DFT results

Within transition-state theory on optB88-vdW//r²SCAN+rVV10 (no better than guessing on published processes), the initial uptake of bis(ethylcyclopentadienyl)ruthenium after the inhibitor chlorotrimethylsilane (100 Pa; a full layer wherever it stays) on bare Ru(0001) against amorphous Si3N4 having 4.3 NH2 and 4.3 NH sites per nm² (precursor at 10 Pa) (remark: r2SCAN+rVV10 missed its lab check on sticking probabilities; first steps on ideal surfaces, not a film's selectivity; one patch of a glass that a learned potential made; the slab has a lower form; this approach missed its lab check on selectivity; uptake on Ru(0001) may be too high; uptake on Si3N4 is rough) is found to have a log10 of the Ru(0001)/Si3N4 uptake rate ratio at 150 °C of 20.4 and a log10 of the Ru(0001)/Si3N4 uptake rate ratio at 250 °C of 17.5.